Crystal	Case	Theory	Remark	Isotropic hyperfine coupling constant of ⁶⁷Zn [MHz]	Zn-67 anisotropic HFCC A_dip (A∥ = A_iso + 2A_dip) [MHz]
zincite (zinc monoxide)	rhodium substitutional on zinc, charge +2, spin 1/2, about Cs symmetry, nucleus: Zn with 4 O at 1.92 to 2.09 Å, 3.0 Å from the atom with the most spin, mean of 2 alike	PBEsol on HSE06 geometries	the isotropic part lacks core polarization	-2.47	0.16